Calculations on Nb on Hf's site next to a vacancy of O in monoclinic HfO2 (P21/c) (charge -1, spin 1, on the O site with 4 Hf at a mean 2.20 Å, about C1 symmetry, nucleus: Hf with 6 O at 2.07 to 2.20 Å, 3.27 Å from the atom with the most spin) with DD-PBE0 on HSE06 geometries (remark: hardly checked against measurements for such a metal; the isotropic part lacks core polarization) yield a ¹⁷⁷Hf Fermi contact hyperfine interaction of -9.82 MHz and a ¹⁷⁷Hf dipolar HFC A_dip (A∥ = A_iso + 2A_dip) of 1.17 MHz.
With ωB97M-V//r2SCAN+rVV10, we obtain for the reaction (O)2AlMe* + H2O → (O)2Al(OH)* + CH4 (co-reactant's ligand exchange; following O-H* + AlMe3 → O-AlMe2* + CH4 and then O-H* + O-AlMe2* → (O)2AlMe* + CH4; the grafted Al is bonded to two O and one OH of the surface) on hydroxyl-terminated α-Al2O3(0001), 15.3 bridging OH per nm² (1.37 nm² surface cell) (remark: r2SCAN+rVV10 missed its lab check on barriers) an activation barrier relative to the adsorbed state of 1.27 eV, an ETS relative to separated reactants of 0.63 eV and an activation energy of the reverse reaction starting from the adsorbed products of 2.32 eV.
With r2SCAN molecular dynamics, we obtain for one impact of a neutral 25 eV Kr atom on (100)-oriented Si slab with a 2×1 reconstruction and every dimer atom singly terminated by H (polar angle 0°, aim 0.1 Å from highest Si, trajectory clearing H at 1.4 Å above the top by 0.58 Å and Si at the top by 0.10 Å, T_slab = 0 K) (remark: one trajectory, not a mean) a maximum depth d_max of Kr below the topmost host atom (negative above it) of 1.70 angstrom, a shortest distance reached between the projectile and any hydrogen atom of 1.85 angstrom, a shortest distance reached between the projectile and any silicon atom of 1.82 angstrom, a maximum recoil energy of any Si target atom of 9.40 eV and a maximum recoil energy of any H target atom of 1.94 eV.
With r²SCAN, we obtain for a pair made of a vacant oxygen site and substitutional tantalum on the hafnium site (Vac_{O}–Ta_{Hf}) in ordered Hf0.5Zr0.5O2 (Pc) (polar orthorhombic phase, Hf and Zr in alternate (001) planes, charge +1, on the O site with 2 Hf at 2.13 to 2.25 Å and 2 Zr at 2.13 to 2.26 Å, atom: Hf with 6 O at 2.01 to 2.23 Å, 2.3 Å from the defect) a ground-state Bader charge of Hf of 2.58 e and a shift in the QTAIM atomic charge of Hf from its value in the defect-free crystal of -0.08 e.
Calculations on a surface N atom (bonded to 5 Ti, and to Ti of the adsorbate; level with the adsorbate-free surface's top heavy atom) beside the adsorbed product of the step Ti(OiPr)4 → Ti(OiPr)3* + OiPr* on clean TiN(100) slab (adsorption density 0.86 nm⁻²) with r2SCAN ΔSCF on r2SCAN+rVV10 geometries (remark: its lab check passed, but had no case like this; not fully relaxed in its magnetic state; the product may have lower forms) yield an initial-state term of ΔEB(N 1s) relative to the substrate line of 0.24 eV.
Calculations on BHOC(CH3)(CHC(CH3)(O))(ads) → BOC(CH3)(CHC(CH3)(O))(ads) + H(ads) on Rh(100) with rev-vdW-DF2 (remark: not checked against measurements; a bond is so stretched that an adsorbate may be little more than its pieces) yield a reaction energy with each species adsorbed separately of -0.86 eV.
With RPBE on r2SCAN+rVV10 geometries, we obtain for the Ir(001)/BaTiO3(001)/SrRuO3(001) capacitor, listed top to bottom, with SrO-ended SrRuO3 and tetragonal P4mm BaTiO3, in short circuit (thickness 17 cation planes, TiO2 ending, SrRuO3 (cubic perovskite) and Ir (fcc) strained to fit the film, abrupt monodomain, downward polarization) (remark: the same calculation in HSE06 missed its lab check; sensitive to spin; a band edge is near the Fermi level in r2SCAN+rVV10, so carriers may spill into the film) an n-type Schottky barrier with polarisation pointing away from the interface of 0.34 eV, an electron barrier Φe at the interface with positive bound polarization charge of 0.04 eV, an EF − EV at the interface that the polarisation points away from of 1.56 eV and an EF − EV at the interface that the polarisation points towards of 1.86 eV.
Calculations on the band of the rock of CH3 bonded to N (the 3rd highest in wavenumber of 3 such; 2 modes per cell) at the reacting site before the step O-H* + (O)2Hf(C5H5)(NMe2)* → (O)3Hf(C5H5)* + HNMe2 (earlier: HfCp(NMe2)3 binds at O-H and loses NMe2 as HNMe2, then the grafted group loses NMe2 as HNMe2 to another O-H) on a-SiO2 terminated by OH at an areal density of 4.1 nm⁻² (cell area 1.5 nm²) with r2SCAN+rVV10 (remark: such values missed their lab check in r2SCAN+rVV10; one small patch, and a learned potential made the glass) yield an intensity-weighted ⟨ν̃_harm⟩ of 1079 1/cm and a harmonic vibrational frequency upon H-to-D isotopic substitution of 831 1/cm.
With HSE06 ΔSCF on r2SCAN geometries, we obtain for an In atom (with a share of the trapped electrons; neighbours O at 2.05, 2.09 and 2.23 Å; nearest metal Ga at 2.62 Å; 2.1 Å from the defect) at an O vacancy holding one H (charge -1; as H on metal; the missing O was bonded to 2 In, 1 Ga and 1 Zn; nearest metals Ga at 2.1 Å, In at 2.1 Å, Zn at 2.5 Å, In at 2.5 Å and In at 3.6 Å) in a-In–Ga–Zn–O with cation ratio In:Ga:Zn = 3:2:1 (remark: not checked against measurements; a learned potential made the glass; metals trap two of the electrons, and in HSE06 such forms are almost never as stable as charge +1; includes a lasting rearrangement of the glass; without the cell's charged background, about 0.2 eV higher per unit of positive charge) an In 3d core-level shift (CLS) from the mean In binding energy in the pristine film of -0.16 eV.
Calculations on a Ga atom (bonded to 4 O at 1.83 to 1.91 Å) (the lower in coupling of 2 such) in amorphous Ga2O3 (defect-free, quenched sample 5) with LAK on r2SCAN geometries (remark: such values missed their lab check; a learned potential made the glass) yield a ⁷¹Ga quadrupole coupling constant (C_Q) of -28.3 MHz.
Calculations on an aluminum-vacancy complex (Vac_{C}–Al_{C}) in diamond (C) (N↑ − N↓ equivalent to 1 μB at q = 0 and 2 μB at q = -1) with DD-r2SCAN (remark: such values missed their lab check) yield a vertical luminescence energy for conduction-band electron capture, initial defect charge 0 of 3.96 eV, a vertical excitation energy from the defect level to the CBM, initial charge state -1 of 4.37 eV, a vertical luminescence energy for valence-band hole capture, initial defect charge -1 of 1.22 eV and a vertical photoionisation energy for hole release from charge state 0 of 1.62 eV.
Calculations on a •Al≡N3 dangling bond with an added H, near the interface of Si3N4 on polar-face Al0.25Ga0.75N (0.7 Å deep in Al0.25Ga0.75N, measured from interface 1, its cation face (0001) adjoining Si3N4) with HSE06 (remark: one site in one model; shallow levels aren't counted; a lower structure may be missing; a form with H as a separate proton is probably lower) yield a defect charge q stable over the whole Al0.25Ga0.75N bandgap of 0.00 e.
Calculations on the O atom (of those within 4 Å) whose 1s level changes most at an O vacancy holding two H (charge 0) in amorphous In-Ga oxide (In:Ga = 1:1) with r2SCAN ΔSCF (remark: not checked against measurements; a learned potential made the glass; some sites include a lasting rearrangement of the glass) yield an avg. ΔBE(O 1s) (8 sites, vs. mean O BE of the defect-free film) of -0.02 eV, a lowest O 1s core-level shift among 8 sites, relative to the mean O 1s binding energy of the defect-free film of -0.52 eV, a XPS binding-energy shift of O 1s from the oxygen average in the defect-free film (highest value among 8 sites) of 1.01 eV and a 1-standard-deviation spread of the O 1s XPS chemical shift over 8 sites of 0.54 eV.
With DD-PBE0 on HSE06 geometries, we obtain for B on Si's site next to C on Si's site in 4H-SiC (P63mc) (4H polytype, charge 0, spin 1/2, on the quasi-cubic site of Si and the quasi-cubic site of Si, about C1 symmetry, nucleus: Si with 4 C at 1.86 to 1.92 Å, 1.92 Å from the atom with the most spin) a N↑ − N↓ in the atom's Voronoi cell of 0.013 electrons.
With r²SCAN, we obtain for an O atom (bonded to 1 In and 3 Zn; 2.98 Å from the defect) at an O vacancy holding one H (charge +1; as H on metal; the missing O was bonded to 2 In and 2 Zn; nearest metals Zn at 2.0 Å, In at 2.1 Å, Zn at 2.1 Å, In at 2.5 Å and Zn at 2.9 Å) in indium zinc oxide (amorphous, 1 In per 2 Zn) (remark: such values missed their lab check; a learned potential made the glass) a ¹⁷O C_Q of 3.48 MHz and an electric field gradient asymmetry parameter of 0.09.
Calculations on the gas-phase protolysis Ru(EtCp)(dmpd) + HCOOH → Ru(HCOO)(dmpd) + EtCpH (EtCpH: 1-ethylcyclopentadiene, dmpd: 2,4-dimethylpentadienyl) with r2SCAN-D4//ωB97X-D3(BJ) (remark: the same calculation in ωB97M-V missed its lab check on activation energies; the saddle lies below the separated products) yield an enthalpy barrier at 298 K with respect to the free reactants on the singlet potential energy surface of 133.7 kJ mol⁻¹.